Simulation summary

Calculations on the metal with the most spin at an O vacancy holding one H (charge 0; with one electron trapped on metals) in amorphous Ga-Zn mixed oxide with a molar Ga-to-Zn ratio of 1:1 with LAK on r²SCAN geometries (remark: not checked against measurements; a learned potential made the glass; the isotropic part lacks core polarization; such forms are almost never the stable ones; some sites may ionize in a larger cell) yield an isotropic ⁶⁹Ga hyperfine coupling (mean over 24 sites where that is Ga) of 2421 MHz, an isotropic ⁶⁹Ga hyperfine coupling (lowest of 24 sites where that is Ga) of 687 MHz, an isotropic ⁶⁹Ga hyperfine coupling (highest of 24 sites where that is Ga) of 4533 MHz and a scatter (1σ) of the isotropic ⁶⁹Ga hyperfine coupling (over 24 sites where that is Ga) of 1022 MHz. Calculations on the band of the bend of NH bonded to two Si (2 modes per cell) at the reacting site before the step Ru(chd)(CO)3 → Ru(chd)(CO)2* + CO (chd = 1,3-cyclohexadiene) on β-Si<sub>3</sub>N<sub>4</sub>(0001) with NH<sub>2</sub> and NH coverages of 6.0 and 6.0 nm⁻² (1.5 nm² per periodic cell) with PBEsol (remark: such values missed their lab check in r2SCAN+rVV10) yield a harmonic wavenumber (intensity-weighted mean) of 1189 cm-1. With LAK on r²SCAN geometries, we obtain for an O atom (neighbours Ga at 1.90 Å (which has 4 O), In at 2.21 Å (5 O), In at 2.21 Å (6 O), In at 2.44 Å (4 O); 3.49 Å from the defect) at an O vacancy holding one H (charge 0; as H on metal; the missing O was bonded to 1 In and 2 Ga; nearest metals Ga at 1.7 Å, In at 2.1 Å, Ga at 2.4 Å, In at 3.0 Å and Ga at 3.6 Å) in amorphous In-Ga mixed oxide with a molar In-to-Ga ratio of 1:2 (remark: a learned potential made the glass; it may ionize in a larger cell; this form is never the stable one in HSE06) a net s spin on the atom (in its PAW sphere) of 0.013 electrons and a net p spin on the atom (in its PAW sphere) of 0.075 electrons. Calculations on As adatom on a freestanding 2H-MoS<sub>2</sub> monolayer with r²SCAN+rVV10 (remark: the same atoms are lower as another defect; not checked against measurements) yield a formation energy when neutral (from solid As) of 2.58 eV. With PBEsol on r²SCAN geometries, we obtain for one impact of a neutral 50 eV Ar atom on initially bare monoclinic HfO2(-111), after adding 10.7 HF per nm² (incident along the normal, on a line that passes 1.26 Å from H 0.3 Å below the top and 1.79 Å from F 0.2 Å below the top, slab at 0 K, at the moment of the greatest force on the projectile) (remark: not checked against measurements; one trajectory, not a mean) a potential energy (relative to the slab at rest and the projectile far away) of 14.61 eV. With rev-vdW-DF2, we obtain for N<sub>2</sub> adsorbed on C<sub>2</sub>H<sub>5</sub>-precovered Ru(0001) with 4.9 C<sub>2</sub>H<sub>5</sub> per nm² (slab cell with a surface area of 1.02 nm²) (remark: the layer has a lower arrangement that the search missed; the search may have missed a lower arrangement of the layer) a shortest bond from adsorbate N to surface Ru of 1.93 Å and a N-N bond length within the adsorbate of 1.13 Å. Calculations on a Ti-site vacancy (V<sub>Ti</sub>) in anatase (titania) (spin state with total moment 2 μB for defect charge 0 and 1 μB for defect charge -1, metastable form of the defect at charge 0) with DD-r²SCAN (remark: one charge is never the lowest (negative U)) yield a transition level above valence band (0/-1) of 1.35 eV and a transition level below conduction band (0/-1) of 2.62 eV. Calculations on the reaction Co(iPr-dad)2(g) + Si2Cl6(g) + H2(g) → CoSi2(s) + 6 C2H4(g) + 4 HCN(g) + 6 HCl(g) (iPr-dad: 1,4-diisopropyl-1,4-diazabutadiene) with r²SCAN+rVV10//rev-vdW-DF2 (remark: this method missed its lab check, putting depositions too far uphill) yield an electronic reaction energy of 15.48 eV, a reaction free energy with each gas at 1 bar (200 °C) of 4.44 eV, a reaction free energy with each gas at 1 bar (300 °C) of 2.41 eV and a reaction free energy with each gas at 1 bar (400 °C) of 0.39 eV. With harmonic transition-state theory on RPBE//rev-vdW-DF2, we obtain for transfer of the cyclo-CH<sub>2</sub>CHCHCHCHCH ligand from the Rh adatom of Rh(cyclo-CH<sub>2</sub>CHCHCHCHCH)* to the Rh(211) surface (remark: an adsorbate's ring lies on the surface, and has nearly left its metal) a log10 of the forward rate constant in s⁻¹ (200 °C) of 6.4, a log10 of the forward rate constant in s⁻¹ (300 °C) of 7.5 and a log10 of the forward rate constant in s⁻¹ (400 °C) of 8.3. Calculations on a C atom (in C8H17FeN2; bonded to H, N and 2 C; one of 2 alike) of the adsorbed product of the step O-H* + Fe(iPr-amd)2 → O-Fe(iPr-amd)* + HiPr-amd (iPr-amd = N,N'-diisopropylacetamidinato) on OH-terminated α-cristobalite SiO<sub>2</sub>(101) bearing 4.9 single Si–OH groups per square nanometer (surface concentration Γ = 0.61 nm⁻²) with r²SCAN on r²SCAN+rVV10 geometries (remark: the product may have lower forms; less sure, as electrons probably drifted into a level that the hole pulls down) yield a Bader charge of C (with the core hole, counting its charge) of -0.72 e and an adsorbate's gain of Bader electrons with the core hole (which overstates the charge transfer) of 0.09. With DD-PBE0 on HSE06 geometries, we obtain for C-site Cl paired with C on the Si site (Cl<sub>C</sub>–C<sub>Si</sub>) in 4H-silicon carbide [P6<sub>3</sub>mc] (4H crystal, complex on hexagonal (h) silicon and cubic (k) carbon sites, Q = +2, electron spin 1/2, roughly Cs geometry) a net spin on all the C atoms of 0.69 electrons, a net spin on all the Cl atoms of 0.02 electrons and a net spin on all the Si atoms of 0.29 electrons. With rev-vdW-DF2, we obtain for SiMe3(NMe2) adsorbed on Cu(100), with half a layer of Cl in fourfold hollows (c(2×2)) (not dissociated, surface concentration 0.99E14 cm-2) (remark: not checked against measurements) an adsorption energy (negative if bound) of -0.56 eV. Calculations on an In atom (bonded to 6 O; 2.48 Å from the defect) at interstitial H (charge -1; as a hydroxyl; nearest metals In at 2.5 Å, In at 2.6 Å, Zn at 2.6 Å, Zn at 2.7 Å and Zn at 2.7 Å) in amorphous In-Ga-Zn oxide (In:Ga:Zn = 3:1:2) with HSE06 on r²SCAN geometries (remark: such values missed their lab check, which had only other elements; a learned potential made the glass; metals trap two of the electrons, and in HSE06 such forms are almost never as stable as charge +1; includes a lasting rearrangement of the glass) yield a quadrupole coupling C_Q of ¹¹⁵In of -238 MHz. With HSE06 on r²SCAN geometries, we obtain for As_In at the In core of the 90° Shockley partial dislocation in indium(III) phosphide [F-43m] (Burgers vector 1/6⟨112⟩, line along ⟨110⟩, glide plane (111), core structure: glide set, with the double-period reconstruction, one defect per 16.7 Å of line) (remark: the same calculation in r2SCAN missed its lab check in Si; includes the potential of a charged line, which depends on the cell) a binding energy to the dislocation (positive if they attract, Fermi level 0.82 eV above the valence band) of 2.00 eV and a binding energy to the dislocation (positive if they attract, Fermi level 1.35 eV above the valence band) of 1.31 eV. With RPBE on r²SCAN geometries, we obtain for Ca solute in zirconium diboride [P6/mmm] (rich limits from the elemental reference phases or the onset of spontaneous vacancy formation, neglecting secondary compound phases) (remark: the same calculation in r2SCAN missed its lab check; may not be converged with the cell's size; this route is in doubt) an equilibrium activation energy of diffusion by Zr vacancies, from its most stable site (Zr-rich) of 10.84 eV and an equilibrium activation energy of diffusion by Zr vacancies, from its most stable site (B-rich) of 7.85 eV. Calculations on gaseous Ir(C5Me5)(cod) (from the crystalline phase in P21/c with Z<sub>prim</sub> = 4, hypothetical structure borrowing the Co analogue's packing) with rev-vdW-DF2 yield a lowest harmonic wavenumber of 12 cm-1. Calculations on the aqueous oxidation of the Si-As bond of SiH2(OH)-AsH2 (a cluster model of arsenic-doped silicon) by H2O2 with F⁻ (nonconcerted oxidation, 3 additional explicit H₂O, 1 M preformed etchant complex) with LC-ωPBE-D3(BJ)/SMD//B3LYP-D4 (remark: this method missed its lab check) yield a Gibbs energy of the product complex relative to the separated reactants (25 °C) of -365.6 kJ/mol. Calculations on a free-standing (111) film of 6 cation layers cut from cubic (fluorite, Fm-3m) CeO2 (1×2 cell, bare, doped with 2 La for Ce and 1 O vacancy per 102 Å² cell, dopants in the outermost cation layer) with PBEsol on r²SCAN+rVV10 geometries (remark: not checked against measurements) yield a solution energy (taking up hexagonal La2O3 and giving off fluorite CeO2) of -0.325 eV per La and a change on doping in the vacuum-level step (face near the dopants minus far face) of -0.19 eV. Calculations on InAlP<sub>2</sub>(P-4m2):Ge_P 1.56%, 3.4×10²⁰ cm⁻³ (atomically ordered alloy, neutral dopants on a regular lattice, r2SCAN cell of the dopant-free crystal, SOC off) with TASK on r²SCAN geometries (remark: not checked against measurements; one dopant per cell can't show mixed charge states) yield a number of free carriers per dopant in the host's bands of 0.00. Calculations on a regular In atom (as a self-trapping site) near the interface of amorphous HfO2 on amorphous In3GaZn2O8 (3.1 Å deep in the a-In<sub>3</sub>GaZn<sub>2</sub>O<sub>8</sub> layer measured from interface 1, bonded to 5 O) with r²SCAN (remark: one site in one model; shallow levels aren't counted) yield a stable charge across the gap of amorphous In3GaZn2O8 of 0.00 e. With PBEsol, we obtain for a kink in the [1-11]-oriented step on the (110) surface of nickel monoaluminide [Pm-3m] (kink on the unreconstructed (10 7 -2) vicinal surface (kink–kink distance 11.6 Å, terraces 8.5 Å wide), 0.5 Al atoms in excess of bulk and terrace stoichiometry, mean over Ni with coordination number 8 within 2.98 Å) an outward displacement from the bulk site (normal to the vicinal surface) of -0.22 Å, a mean change in its bond lengths from the bulk of -3.7 % and a centre of its occupied d states (relative to the Fermi level) of -1.83 eV. With HSE06, we obtain for a substitutional Si dopant paired with a substitutional B dopant (Si<sub>C</sub>–B<sub>C</sub>) in carbon [Fd-3m] (charge 0, spin 1/2, about C3v symmetry, nucleus: Si with 3 C at 1.73 Å and 1 B at 1.83 Å, part of the defect, 1.83 Å from the atom with the most spin) a net spin on the atom (in its Voronoi cell) of 0.192 electrons, a net s spin on the atom (in its PAW sphere) of 0.019 electrons, a net p spin on the atom (in its PAW sphere) of 0.144 electrons and a net d spin on the atom (in its PAW sphere) of 0.021 electrons. With r²SCAN on HSE06 geometries, we obtain for Cu at an interstitial site paired with Al-site La (Cu<sub>i</sub>–La<sub>Al</sub>) in alpha-aluminum oxide (charge 0, spin 1/2, about C1 symmetry, nucleus: Al with 5 O at 1.81 to 1.99 Å and 1 Cu at 2.17 Å, 2.17 Å from the atom with the most spin) (remark: this charge is never the stable one) a quadrupole coupling eQVzz/h of ²⁷Al of -12.0 MHz and a net spin on the atom (in its Voronoi cell) of 0.183 electrons. Calculations on gaseous Rh(NMe2) (name: (dimethylamido)rhodium) with G0W0@ωB97X-D3(BJ)//ωB97X-D3(BJ) (remark: not checked against measurements) yield a binding energy of occupied level 13 (counted from the highest, with levels of like energy grouped) of 14.8 eV, a binding energy of occupied level 14 (counted from the highest, with levels of like energy grouped) of 15.1 eV, a binding energy of occupied level 15 (counted from the highest, with levels of like energy grouped) of 15.5 eV, a binding energy of occupied level 16 (counted from the highest, with levels of like energy grouped) of 19.7 eV, a binding energy of occupied level 17 (counted from the highest, with levels of like energy grouped) of 22.6 eV and a binding energy of occupied level 18 (counted from the highest, with levels of like energy grouped) of 27.0 eV. With r²SCAN with half a core hole, we obtain for an O atom (neighbours Zn at 1.96 Å (which has 4 O), In at 2.09 Å (4 O), In at 2.14 Å (6 O), Zn at 2.22 Å (5 O)) in amorphous In-Zn mixed oxide with a molar In-to-Zn ratio of 1:1 (melt-quench model no. 5, without defects, 1 eV smearing, energy calibration from the experimental ZnO peak position) (remark: not checked against measurements; a learned potential made the glass) a peak cross-section of the O K-edge absorption (1st of 5 peaks) of 0.98 Mb, a peak cross-section of the O K-edge absorption (2nd of 5 peaks) of 1.05 Mb, a peak cross-section of the O K-edge absorption (3rd of 5 peaks) of 1.09 Mb, a peak cross-section of the O K-edge absorption (4th of 5 peaks) of 0.90 Mb and a peak cross-section of the O K-edge absorption (5th of 5 peaks) of 0.41 Mb. Calculations on the gas-phase dissociative ionization e⁻ + VH(vinyl)3 → VH(vinyl)2⁺ (rearranged) + C2H3 + 2 e⁻ with r²SCAN-D4//ωB97X-D3(BJ) (remark: not checked against measurements) yield a thermochemical threshold energy at 0 K of 8.14 eV. With LDA on r²SCAN+rVV10 geometries, we obtain for a short-circuited Ir(111)/Hf<sub>0.5</sub>Zr<sub>0.5</sub>O<sub>2</sub>(111)/Ir(111) capacitor with the film in the ferroelectric Pca2_1 phase (6 cation planes thick, ordered alloy, fcc Ir strained to fit the film, abrupt single-domain model, polarization counted from cubic fluorite, with 1/2 N added for each outermost cation at its top interface, polarized toward the top interface) (remark: not checked against measurements) a shift of the top interface's electron barrier from the stoichiometric interface's of 0.03 eV. Calculations on CH3Cl adsorbed on Hf/N-terminated HfN(100) with RPBE//rev-vdW-DF2 (remark: the same calculation in rev-vdW-DF2 missed its lab check) yield an adsorption energy (negative if bound) of 0.01 eV and a formation energy (against CH4(g), HCl(g) and H2(g)) of 0.95 eV. Calculations on Hf-site Zn (Zn<sub>Hf</sub>) in zircon-type hafnium orthosilicate (spin state with total moment 1 μB for defect charge +1 and 0 μB for defect charge 0) with r²SCAN (remark: the same atoms are lower as another defect; the spin is unsure; one charge would lose its carrier to a band; such barriers missed their lab check, and real ones can be far lower) yield a classical capture barrier from the configuration-coordinate curves (hole capture at charge 0) of 0.15 eV. Calculations on an In atom (bonded to 6 O at 2.13 to 2.29 Å) in amorphous In-Ga-Zn oxide (In:Ga:Zn = 2:3:1) (defect-free, quenched sample 6) with LAK on r²SCAN geometries (remark: such values missed their lab check, which had only other elements; a learned potential made the glass) yield a quadrupole coupling C_Q of ¹¹⁵In of 96 MHz. With PBEsol on HSE06 geometries, we obtain for Ga-site Fe paired with O-site Cl (Fe<sub>Ga</sub>–Cl<sub>O</sub>) in beta-gallium(III) oxide (charge +1, spin 5/2, on the O site with 3 Ga at a mean 1.91 Å and the Ga site with 6 O at a mean 2.00 Å, about C1 symmetry, nucleus: O with 3 Ga at 1.87 to 2.13 Å and 1 Fe at 1.94 Å, 1.94 Å from the atom with the most spin) an isotropic ¹⁷O hyperfine coupling a of -10.6 MHz, an axial ¹⁷O hyperfine coupling b (A∥ = a + 2b) of -2.97 MHz, a quadrupole coupling eQVzz/h of ¹⁷O of -2.35 MHz and a net spin on the atom (in its Voronoi cell) of 0.163 electrons. Calculations on H at an interstitial site paired with Al-site Zn (H<sub>i</sub>–Zn<sub>Al</sub>) in wurtzite aluminum nitride [P6<sub>3</sub>mc] (charge -1, spin 1/2, about Cs symmetry, nucleus: Al with 4 N at 1.87 to 1.90 Å, 4.0 Å from the atom with the most spin) with DD-PBE0 on HSE06 geometries (remark: this charge is never the stable one; the isotropic part lacks core polarization) yield an isotropic ²⁷Al hyperfine coupling a of 28.0 MHz and an axial ²⁷Al hyperfine coupling b (A∥ = a + 2b) of 2.42 MHz.